Calculated properties

compound; space group; case; method; remark; result
HfO2 in the tetragonal P42/nmc phase with Se at an anion-site fraction of 1.56%; -; stress-free, Hf32O63Se cell; r2SCAN+rVV10; the tetragonal cell is distorted, and is tetragonal only on average; volumetric mass density 10.337 g/cc
clean Cu(111) surface; -; Zn atom (bonded to 3 Cu of the surface) of the adsorbed product of the step ZnEt* → Zn* + Et* (earlier: ZnEt2 dissociates at its bond to Et), coverage 1.14 per nm²; RPBE ΔSCF on r2SCAN+rVV10 geometries; "its lab check passed, but had no case like this; its calibration, in a metal, may not carry over; the product may have lower forms"; EB(Zn 2p3/2) (EF = 0, calibrated to one experimental line) 1021.51 eV
free-standing ZrO2 slab (parent phase: polar orthorhombic Pca21, orientation: (100), cation layers: 6); -; polar axis c, 1×2 cell, bare, doped with 2 Nd for Zr and 1 O vacancy per 51 Å² cell, dopants in the outermost cation layer; one-shot HSE06 on r2SCAN+rVV10 orbitals and geometries; "the same calculation in r2SCAN+rVV10 missed its lab check; the doped film is only metastable; the doped film is only metastable with the dopants in the middle"; dopant segregation energy referenced to the mid-film site, negative when segregation is favored -0.786 eV per Nd
diamond cubic silicon; -; Ga_Si–In_Si, net spin 1 μB at charge -1 and 0 μB at charge -2; HISS; "the pair isn't bound at some charges; this method missed its lab check"; "(1-/2-) defect level above the top of the valence band 1.30 eV; (1-/2-) defect level below the bottom of the conduction band 0.12 eV"
a Ga vacancy near the interface of Al2SiO5 on GaN(0001); -; 3.5 Å into the GaN from interface 1, the Ga face, (0001), of GaN against Al2SiO5, at a site bonded to 4 N; HISS; "one site in one model; the defect moves or rebonds away from this site; includes a wider rearrangement of the stack; not converged with the cell's size; the same calculation in HSE06 missed its lab check"; "(+3/+2) charge transition level above the VBM of GaN 1.78 eV; (+2/-2) charge transition level above the VBM of GaN 2.33 eV"
beta-Si3N4; P63/m; Re on Si's site, charge 0, spin 1/2, about Cs symmetry, nucleus: N with 2 Si at 1.70 to 1.72 Å and 1 Re at 1.89 Å, 1.89 Å from the atom with the most spin; r2SCAN on HSE06 geometries; -; "CQ(¹⁴N) 0.82 MHz; Voronoi spin population of the atom 0.005 electrons"
InGaZnO4; P2/m; Hf on In's site next to a vacancy of Ga, with its cations ordered, on the In site with 6 O neighbours at a mean 2.19 Å, net spin 3 μB at charge +3 and 2 μB at charge +2; DFT-r2SCAN; "the same atoms are lower as another defect; the spin is unsure; one charge would lose its carrier to a band; this method missed its lab check"; "(3+/2+) defect level above the top of the valence band -0.21 eV; (3+/2+) defect level below the bottom of the conduction band 2.00 eV"
tetragonal NbAl3 (niobium trialuminide); I4/mmm; D022 structure, in biaxial tension in (001), equal strains in the plane, free along its normal; DFT-PBEsol; not checked against measurements; "ideal biaxial tensile strength σid (first peak in true stress) 22.3 GPa; nominal equibiaxial strain at the stress maximum 13.3 %"
Ta(CH3O)5 + SiH2Cl2 → Ta(CH3O)4Cl + SiH2ClOCH3 ligand-exchange transition state in the gas phase; -; singlet path, step 2 of 2; ωB97X-D3(BJ); -; "Si–O distance (bond formed in the reaction) 1.81 Å; Mayer bond index of the Si-O bond that the reaction creates 0.68"
In-Ga-O in the amorphous phase (In:Ga at. ratio 2:1); -; "O atom (bonded to 2 In and 1 Ga; 2.59 Å from the defect) at an O vacancy holding one H (charge +1; as H on metal; the missing O was bonded to 2 In and 1 Ga; nearest metals Ga at 1.9 Å, In at 2.1 Å, In at 2.4 Å, Ga at 3.0 Å and In at 3.1 Å)"; HSE06 on r2SCAN geometries; "such values missed their lab check; a learned potential made the glass"; C_Q(¹⁷O) 3.09 MHz
α-cristobalite SiO2(101) with a single-silanol density of 4.9 nm⁻²; -; band of the antisymmetric deformation of CH3 bonded to Si (6 modes per cell) at the reacting site before the step O-SiMe3* + BCl3 → O-BCl2* + SiMe3Cl (earlier: SiMe3(NMe2) binds at O-H and loses NMe2 as HNMe2), 1.6 nm² cell; rev-vdW-DF2; such values missed their lab check in r2SCAN+rVV10; intensity-weighted mean harmonic frequency 1414 cm-1
V2AlC; P63/mmc; Sc migration by the vacancy mechanism, on Al's site, paired with a vacancy of Al; PBEsol on r2SCAN geometries; not checked against measurements; solute–vacancy binding energy (positive = attractive) 0.00 eV
zircon-type ZrSiO4; -; V_O–V_Si, charge -3, spin 1/2, about Cs symmetry, nucleus: Si with 4 O at 1.62 Å, 3.65 Å from the atom with the most spin; DFT-HSE06; -; "Voronoi spin population of the atom 0.005 electrons; local s-channel spin population (PAW-sphere projection) 0.002 electrons; Np↑ − Np↓ in the atom's PAW sphere 0.002 electrons"
a-C:H with 36 at.% H (modeled as C96H54); -; reaction C-C + HBr → C-Br + H-C of one molecule with one C-C bond, at one 1.58 Å bond picked for a low transition state, with the attacked C bonded to 1 H and 2 C, and the leaving C to 4 C at angles of 91°, 113° and 133° to the bond; r2SCAN+rVV10; "this method missed its lab check on reaction energies; the glass is a bond-switching model; the search may have missed a lower form"; "reaction Gibbs energy at 25 °C and 1 bar partial pressure of each gas -0.39 eV; reaction Gibbs energy at 400 °C and 1 bar partial pressure of each gas 0.24 eV; reaction Gibbs energy at 900 °C and 1 bar partial pressure of each gas 1.06 eV"
reaction Al(N(CH3)2)(acac)* → Al(acac)* + N(CH3)2* on Al-terminated Ni2Al3(10-11); -; acac: acetylacetonate; harmonic transition-state theory on r2SCAN+rVV10//rev-vdW-DF2; the same calculation in rev-vdW-DF2 missed its lab check on barriers; "log10 of the forward rate constant in s⁻¹ at 200 °C 3.9; log10 of the forward rate constant in s⁻¹ at 300 °C 5.6; log10 of the forward rate constant in s⁻¹ at 400 °C 6.8; log10 kb (s⁻¹ per site, unit coverages) at 300 °C 7.7"
SiH3SiH2(ads) on Si-precovered Rh(211) with an Si areal density of 3.7 × 10^14 cm⁻²; -; 1.07 nm² cell; RPBE//rev-vdW-DF2; "the same calculation in rev-vdW-DF2 missed its lab check on clean surfaces; a bond is so stretched that an adsorbate may be little more than its pieces; a pose with a barely broken bond is lower; an adsorbed state may be short-lived; the clean surface was searched harder than the layer"; coverage-induced change in adsorption energy from the clean surface (positive if weaker) 0.28 eV
In-Zn-O in the amorphous phase (In:Zn at. ratio 1:2); -; "O atom (bonded to 2 In and 2 Zn; to 2 In and 1 Zn without the defect; 3.53 Å from the defect) at interstitial H (charge +1; as a hydroxyl; nearest metals Zn at 2.3 Å, Zn at 2.5 Å, In at 2.7 Å, In at 2.7 Å and In at 2.7 Å)"; HSE06 on r2SCAN geometries; "such values missed their lab check; a learned potential made the glass"; C_Q(¹⁷O) -2.71 MHz
clean (10-10)-oriented GaN surface; -; "C atom (bonded to 3 F and C; one of 2 alike) of intact adsorbed hexafluoroacetylacetone (enol), coverage 1.01 per nm²"; r2SCAN ΔSCF on r2SCAN+rVV10 geometries; "not checked against measurements; at best metastable, as a reacted form is lower"; initial-state part of the C 1s shift (relative to C bonded to 3 F and C in gaseous Hhfac, a mean over 2 such atoms) -0.63 eV
monoclinic hafnium dioxide; P21/c; S_O–Si_Hf, charge -1, spin 1/2, on the O site with 4 Hf at a mean 2.20 Å, about C1 symmetry, nucleus: S with 1 Si at 2.26 Å and 3 Hf at 2.46 to 2.50 Å, part of the defect, 2.26 Å from the atom with the most spin; r2SCAN on HSE06 geometries; "this charge is never the stable one; the isotropic part lacks core polarization"; "A_iso(³³S) 115 MHz; ³³S anisotropic hf interaction constant b (A_parallel = a_iso + 2b) 4.04 MHz"
diamond-cubic germanium; -; Co_Ge, at the measured lattice, charge -1, spin 1, about C3v symmetry, nucleus: Ge with 4 Ge at 2.45 to 2.46 Å, 6.14 Å from the atom with the most spin, mean of 3 alike; DD-PBE0 on HSE06 geometries; "a mean over unlike nuclei or directions; sensitive to the k-mesh"; Voronoi spin population of the atom 0.004 electrons
bare Pt(111) surface; -; ordered monolayer of the alkyne C12H5F17 (R-C≡CH → RCC* + ½ H2, R = 1H,1H,2H,2H-perfluorodecyl), 3 molecules per nm², 1 per cell; r2SCAN+rVV10 on rev-vdW-DF2 geometries; "this kind of calculation missed its lab check; such changes were mostly too negative"; work function shift relative to the uncoated surface -0.52 eV
unsupported ultrathin film of rutile-phase SnO2 (P42/mnm) consisting of 4 cation planes parallel to (110); -; 2×1 cell, with 1 × (O replaced by 2 F) on each face per 43 Å² cell; one-shot HSE06 on r2SCAN+rVV10 orbitals and geometries; "not checked against measurements; the k-mesh can miss a band edge"; "ionisation potential averaged over the two faces 9.57 eV; electron affinity referenced to the mean vacuum level of the two surfaces 6.87 eV; computed bandgap (counting any surface states) 2.70 eV"
am-In2O3; -; "O atom (bonded to 3 In; 3.09 Å from the defect) at an O vacancy with one H 2.8 Å away (charge -1; as H on metal; the missing O was bonded to 4 In; the metals nearest to the vacant site are In at 1.8 Å, In at 2.1 Å, In at 2.1 Å, In at 2.6 Å and In at 3.7 Å)"; LAK on r2SCAN geometries; "such values missed their lab check; a learned potential made the glass; it may ionize in a larger cell; metals trap two of the electrons, and in HSE06 such forms are almost never as stable as charge +1"; C_Q(¹⁷O) 3.59 MHz
hexagonal MoP (molybdenum phosphide); P-6m2; vacancy-mediated Ag diffusion, on Mo's site, paired with a vacancy of Mo; DFT-r2SCAN; "this method missed its lab check; a structure wasn't relaxed in its final electronic state"; activation energy for diffusion with a frozen-in vacancy concentration 3.62 eV
P substituting for Al at the Σ5 (210)[001] symmetric tilt grain boundary in CsCl-type NiAl; -; 1.36 solute atoms per nm²; DFT-r2SCAN; -; "shortest P-Ni contact 2.25 Å; shortest P-Al contact 2.77 Å; q_Bader(P solute) -0.60 e; solute-induced expansion normal to the boundary (relative to the clean boundary) -0.03 Å"
reactant complex of the gas-phase protolysis Sc(Me-amd)Cp2 + N2H4 → Sc(NH2NH)Cp2 + HMe-amd; -; "singlet; HMe-amd: N,N'-dimethylacetamidine, Me-amd: N,N'-dimethylacetamidinate"; ωB97M-V//ωB97X-D3(BJ); not checked against measurements; ΔH_298 with respect to the isolated reactants -41.0 kJ/mol
amorphous In-Ga-Zn oxide (In:Ga:Zn = 5:1:3); -; "O atom (of a hydroxyl; neighbours Zn at 2.09 Å (which has 5 O), In at 2.13 Å (5 O), In at 2.49 Å (5 O); H at 1.002 Å; 1.0 Å from the defect) at interstitial H (charge -1; as a hydroxyl; nearest metals Zn at 2.3 Å, Zn at 2.4 Å, In at 2.5 Å, Zn at 2.7 Å and Ga at 2.8 Å)"; DFT-r2SCAN; "not checked against measurements; a learned potential made the glass; the structure isn't a minimum in HSE06; it may ionize in a larger cell; metals trap two of the electrons, and in HSE06 such forms are almost never as stable as charge +1; includes a lasting rearrangement of the glass; without the cell's charged background, about 0.2 eV higher per unit of positive charge; with the core hole its sign may differ"; "initial-state O 1s core-level shift (CLS) from the mean O binding energy in the defect-free film 0.88 eV; initial-state ΔBE(O 1s) vs. the same atom without the defect 0.99 eV"
gaseous RuI2(CO)4; -; name: tetracarbonyldiiodoruthenium; G0W0@ωB97X-D3(BJ)//ωB97X-D3(BJ); not checked against measurements; "binding energy of occupied level 7, counted from the highest, with levels of like energy grouped 11.3 eV; binding energy of occupied level 8, counted from the highest, with levels of like energy grouped 11.5 eV; binding energy of occupied level 9, counted from the highest, with levels of like energy grouped 15.6 eV; binding energy of occupied level 10, counted from the highest, with levels of like energy grouped 17.0 eV; binding energy of occupied level 11, counted from the highest, with levels of like energy grouped 17.4 eV; binding energy of occupied level 12, counted from the highest, with levels of like energy grouped 17.7 eV"
gaseous InBr3(NHMe2); -; name: tribromo(dimethylamine)indium; CCSD(T)//ωB97X-D3(BJ); not checked against measurements; "vertical ionization energy 10.15 eV; adiabatic ionization potential (cation consists of loosely bound fragments) 9.24 eV; vertical electron affinity (VEA) 0.25 eV; electron affinity (adiabatic) 1.47 eV; vertical electron detachment energy of the anion 2.56 eV"
ZrN; Fm-3m; Sb migration by the vacancy mechanism, on N's site, paired with a vacancy of N; RPBE on r2SCAN geometries; not checked against measurements; solute–vacancy binding energy (positive = attractive) 0.17 eV
gas-phase protolysis MnCp2 + CH3C(O)OH → Mn(CH3C(O)O)Cp + CpH; -; -; transition-state theory with Eckart tunneling on PBE0-D3(BJ)//ωB97X-D3(BJ); "the same calculation in ωB97M-V missed its lab check on rates; a ground state's spin is unsure"; "log10 of the high-pressure-limit rate constant (cm³ molecule⁻¹ s⁻¹) at 100 °C -12.5; log10 of the high-pressure-limit rate constant (cm³ molecule⁻¹ s⁻¹) at 200 °C -12.9; log10 of the high-pressure-limit rate constant (cm³ molecule⁻¹ s⁻¹) at 300 °C -13.2; log10 of the high-pressure-limit rate constant (cm³ molecule⁻¹ s⁻¹) at 400 °C -13.3"
SiO2 film on the Si(001) substrate; -; "Si atom (bonded to 1 P at 2.29 Å and 3 Si at 2.33 to 2.36 Å; bonded to the added P; 2.5 Å into the Si from the interface) at a Si dangling bond (backed by two Si and one O) with P in place of the Si (charge 0; 1.1 Å into the Si from the interface) in a stack"; PBEsol ΔSCF on HSE06 geometries; "atoms' shifts narrowly missed their lab check; one small model of the interface; the frozen core made Si's shifts 12% too large in test molecules"; "Si 2p binding energy shift with respect to the same atom without the defect 0.24 eV; Si 2p ΔBE, initial-state part (with defect minus without, same atom) 0.28 eV; final-state component of the Si 2p CLS vs. the same atom in the defect-free cell -0.04 eV"